## TiZr3C in Pm-3m, No. 221
HSE06 hybrid DFT results
calculated band gap: 0.00 eV

## KCs3H4 in Pm-3m, No. 221
DD-r2SCANH results
calculated band gap: 4.01 eV

## BiTa2K3O9 in P-3m1, No. 164, (0001) plane strained biaxially by +0.75%
HSE06 hybrid DFT results
calculated band gap: 3.02 eV

## NiRuP in P-62m, No. 189
GGA-PBEsol results
calculated band gap: 0.00 eV

## CaPt2BP in I4mm
HSE06 hybrid DFT results
calculated band gap: 0.00 eV

## Ca4SbCl5 in Immm, No. 71
r2SCANh results
calculated band gap: 2.12 eV

## HfV2C in Cmmm, on the lattice of HfTi2C
MVS results
calculated band gap: 0.00 eV

## Al3PAsSb in Cm, No. 8
evGW0@r2SCAN results
calculated band gap: 1.71 eV

## TiNbZrN3 in P6322, No. 182
HSE06 hybrid DFT results
calculated band gap: 0.00 eV

## InAl2P2Bi in Cm, No. 8
TASK results
calculated band gap: 1.48 eV

## BiYS3 in P21/m, No. 11
DD-r2SCANH results
calculated band gap: 1.77 eV

## TiSiP2 in Pm, on the lattice of ZrSiP2
GGA-PBEsol results
calculated band gap: 0.00 eV

## CuTi2Ge in P4/mmm, No. 123
r2SCAN+rVV10+SOC results
calculated band gap: 0.00 eV

## SnHg2SiP4 in I-4, No. 82
HSE06 hybrid DFT results
calculated band gap: 1.21 eV

## Cu2HgSnTe4 in I-42m, +0.75% biaxial strain in the (001) plane
HSE06 hybrid DFT results
calculated band gap: 0.42 eV

## Cd2Si2BiAs3 in C2, No. 5
r2SCAN meta-GGA results
calculated band gap: 0.34 eV

## SnLiNaF6 in P312, No. 149, constrained to the NaLiTiF6 lattice
GW (G0W0 from r2SCAN) results
calculated band gap: 10.04 eV

## Mn3AsTe4 in I-42m, No. 121
HSE06 hybrid DFT results
remark: not the ground state
calculated band gap: 0.00 eV

## BiTl2YSe3S in Pm, No. 6
HSE06 hybrid DFT results
calculated band gap: 1.13 eV

## Bi2MnO6 in P-31m, No. 162
HSE06 hybrid DFT results
remark: not the ground state; doubtful
calculated band gap: 0.50 eV

## MoW3 in P4/mmm
r2SCAN meta-GGA results
calculated band gap: 0.00 eV

## Al8PAs7 in R3m, No. 160
PBE0 results
calculated band gap: 2.74 eV

## In2CuAgTe4 in I-42m, No. 121, (001) plane strained biaxially by -2%
HSE06 hybrid DFT results
calculated band gap: 0.77 eV

## AuBaP in I41md, No. 109
HSE06 hybrid DFT results
remark: doubtful: the gap is so narrow that the bands may be crossed or inverted
calculated band gap: 0.03 eV

## Al5GaSbAs5 in P3m1, No. 156, (0001) plane strained biaxially by -1.5%
GGA-PBEsol results
calculated band gap: 0.22 eV

## MoTaAs2 in Imm2, No. 44, (100) plane strained biaxially by +2%
rSCAN results
calculated band gap: 0.00 eV

## AlInPd2 in P63/mmc, No. 194
HISS results
calculated band gap: 0.00 eV

## Cu3CaB in P4mm, No. 99, constrained to the CaPd3B lattice
HSE06 hybrid DFT results
calculated band gap: 0.00 eV

## AlMo5 in Cmmm, No. 65
GGA-PBEsol results
calculated band gap: 0.00 eV

## RbBrF2 in P63/mmc
HSE06 hybrid DFT results
calculated band gap: 4.62 eV

## ZrSiC2 in R3m, No. 160
PBE0 results
calculated band gap: 2.50 eV

## Al5P3AsSb in R3m, No. 160
r2SCAN0 results
calculated band gap: 1.52 eV